## ligand redistribution ZrCl4(g) + In(CH3)3(g) → Zr(CH3)Cl3(g) + In(CH3)2Cl(g)
ωB97X-D3(BJ) results
interatomic distance R(Zr-C) of the newly created bond in the first product: 2.17 Å
Mayer bond order between the newly bonded Zr and C atoms in the first product: 1.09
q_Hirshfeld(Zr) in product 1: 0.66 e
length of the new indium–chlorine bond in the second reaction product: 2.36 Å
BO_Mayer(In–Cl) of the new bond in product 2: 0.92
q(In) (Hirshfeld, second product): 0.62 e